| Compound | Symmetry | Method | Mean Bader charge (C) [e] | Mean Bader charge (H) [e] | Mean Bader charge (O) [e] |
|---|---|---|---|---|---|
| triclinic C16H12O3 | No. 2 | r2SCAN+rVV10 | 0.17 | 0.07 | -1.15 |